Computed values

RPBE on r²SCAN+rVV10 geometries predicts that an MFM capacitor of tetragonal (P4mm) KNbO₃ (001) with its Co-terminated CoAl(001) top and bottom electrodes shorted (17 cation-containing layers, KO facing the electrodes, CoAl of CsCl type strained into registry with the film, atomically abrupt, monodomain) (remark: the same calculation in r2SCAN+rVV10 missed its lab check; sensitive to spin; carriers spilled into the film in r2SCAN+rVV10, so barriers and fields reflect a pinned band edge, not the interface; includes any change in the interface's bonding) has a ΔφBn on switching P from pointing toward the electrode to pointing away from it of 0.68 eV.
r²SCAN+rVV10 predicts that rutile TiO₂ with 2 Ti replaced by Al and 1 oxygen vacancy in a supercell of 16 formula units (lowest arrangement found, (101) film strained 50% of the way to the lattice of RuO2, space group P1) (remark: not checked against measurements; the rutile cell can't hold a distortion that may lower it; for one orientation of the dopants) has an oxygen character of the valence-band-edge states of 0.98, a Ti contribution to the conduction band minimum of 0.95 and an O contribution to the conduction band minimum of 0.05.
HSE06-D3(BJ)//r²SCAN+rVV10 predicts that the reaction Sn(CH3)2* + 2 F* → Sn vacancy + SnF2(CH3)2(g) at a top Sn atom (originally bonded to 6 F) on SnF4(001) (1.65 nm² cell) (remark: not checked against measurements; a state may be metastable) has an energy required for desorption of the etch product of 3.06 eV.
PBEsol predicts that randomly distributed substitutional C on N sites in titanium(III) nitride (#225) (concentration 6% on the nitrogen sublattice, 2.9 per 100 sites overall) has a typical spacing from one carbon atom to the closest other carbon atom of 4.49 Å, a typical interatomic distance from carbon to the closest nitrogen atom of 2.98 Å, a typical interatomic distance from carbon to the closest titanium atom of 2.09 Å, a typical spacing from one nitrogen atom to the closest other nitrogen atom of 2.97 Å, a typical interatomic distance from nitrogen to the closest titanium atom of 2.10 Å and a typical spacing from one titanium atom to the closest other titanium atom of 2.97 Å.